DFT results

At the r2SCAN+rVV10 level, zinc-blende RuC shows a density of 8.12 g/cm^3 and a cohesive energy per atom of 6.82 eV per atom.
According to r²SCAN, LaCuAs2 (space group P4/nmm) has a density of 7.00 g/cm^3, an energy above the convex hull of competing phases of 6 meV per atom, a cohesive energy per atom of 4.38 eV per atom and a N(E_F) of 0.23 per eV per atom.
At the r2SCANh level, Zn10GeSi8As16Te4 (space group I-4) shows a calculated band-gap energy of 1.79 eV.
At the HSE level, LaYMgSiO6 (space group P21) shows a calculated minimum vertical gap between the valence and conduction bands of 6.78 eV, a density of 5.83 g/cm^3 and an energy above the convex hull of competing phases of 92 meV per atom.
According to DD-r2SCANH with spin-orbit coupling, KTlSe (space group Pbcm) has a lowest direct band-to-band transition energy minus band gap in DD-r2SCANH of 0.27 eV.
According to r2SCAN+U, CsCuO (space group Cmcm) has a density of 4.53 g/cm^3 and an energy above the convex hull of competing phases of -55 meV per atom.
At the r2SCAN+D4 level, Pt4AsTe2 (space group R3m) shows a shear modulus of 20 GPa and a Young's modulus of elasticity of 55 GPa.
According to r²SCAN, HgAsP (space group R3m) has a r2SCAN electron-phonon coupling constant λ at a doping of 0.05 electrons per atom of 0.55, a logarithmic moment ω_log of the r2SCAN Eliashberg spectral function at a doping level of 0.05 e⁻/atom of 7.9 meV, a r2SCAN-based critical temperature for superconductivity in anisotropic theory under n-type doping of 0.05 electrons per atom of 1.0 K and a SC transition temperature (r2SCAN, electron-doped, 0.05 e⁻/atom) of 1.1 K.
At the r²SCAN level, MgHf3N (space group Pm-3m) shows a density of 10.79 g/cm^3, an energy above the convex hull of competing phases of 140 meV per atom, a cohesive energy per atom of 5.82 eV per atom and a N(E_F) of 0.55 per eV per atom.
At the HSE06 with spin-orbit coupling level, La3TeI7 (space group P3m1) shows a difference between the minimum direct gap and the fundamental gap (HSE06+SOC) of 0.01 eV, an overall single-axis fraction of the VBM spin texture (HSE06) of 50 % and a HSE06 VBM valley splitting of 0.000 meV.
At the r²SCAN level, Li3CuZn2Ge2 (space group P-4m2) shows a V/N of 13.9 A^3/atom.
According to r2SCAN, at 300 K with vibrations, Sc2PS (space group R-3m) has a r2SCAN volume at room temperature including vibrational effects of 18.52 A^3/atom.